| compound | symmetry | case | functional | result |
|---|---|---|---|---|
| rutile SnO₂ | #136 | defect pair of F substituting for O and In substituting for Sn, charge +1, spin 1/2, about Cs symmetry, nucleus: In with 5 O at 2.06 to 2.29 Å and 1 F at 2.32 Å, part of the defect, 2.29 Å from the atom with the most spin | HSE06 | quadrupolar coupling constant C_Q of ¹¹⁵In 264 MHz; η 0.06; Voronoi spin population of the atom -0.005 electrons; l = 0 projected spin population in the atom's PAW sphere -0.002 electrons; net p-electron spin within the atom's projector augmented-wave sphere -0.004 electrons; atomic d spin population ρ_d (PAW sphere) -0.001 electrons |
| gaseous GeCl3(O2CH) | - | name: trichloro(formato)germane | G0W0@ωB97X-D3(BJ)//ωB97X-D3(BJ) | E_B of occupied level 7 (numbered from the HOMO, degenerate levels grouped) 14.2 eV; E_B of occupied level 8 (numbered from the HOMO, degenerate levels grouped) 14.8 eV; E_B of occupied level 9 (numbered from the HOMO, degenerate levels grouped) 16.4 eV; E_B of occupied level 10 (numbered from the HOMO, degenerate levels grouped) 16.8 eV; E_B of occupied level 11 (numbered from the HOMO, degenerate levels grouped) 17.9 eV; E_B of occupied level 12 (numbered from the HOMO, degenerate levels grouped) 18.7 eV |